orthorhombic CsVOF3 (Pbam), (110)-oriented surface / r2SCAN+rVV10 / semilocal electron affinity 3.09 eV / semilocal ionisation energy 5.00 eV
anhydrous copper nitroprusside (CuFe(NO)(CN)5), (110)-oriented surface / r2SCAN+rVV10 (remark: a learned potential puts a cut that couldn't be used 0.14 J/m² lower) / semilocal electron affinity 7.09 eV / semilocal ionisation energy 8.98 eV
monoclinic Ca2ZnS3 (Cc), (010)-oriented surface / r2SCAN+rVV10 / semilocal electron affinity 2.82 eV / semilocal ionisation energy 5.70 eV
TiNb3O6 (R-3), (10-11) surface / r2SCAN+rVV10 / semilocal electron affinity 3.96 eV / semilocal ionisation energy 4.67 eV
orthorhombic CsPrHgSe3 (Cmcm), (010)-oriented surface / r2SCAN+rVV10 (remark: 4f levels left out) / semilocal electron affinity 1.63 eV / semilocal ionisation energy 3.39 eV
KBO2 (R-3c), (01-12) surface / r2SCAN+rVV10 (remark: about 1.4 eV more on a face of like energy) / semilocal electron affinity -0.32 eV / semilocal ionisation energy 4.52 eV
monoclinic CuNbO3 (C2/m), (110)-oriented surface / DFT (r2SCAN) (remark: about 0.7 eV less on a face of like energy) / semilocal electron affinity 5.06 eV / semilocal ionisation energy 6.30 eV
monoclinic Cu2ZnSiTe2Se2 (C2), (100)-oriented surface / r2SCAN+rVV10 (remark: about 0.5 eV more on a face of like energy) / semilocal electron affinity 3.82 eV / semilocal ionisation energy 4.56 eV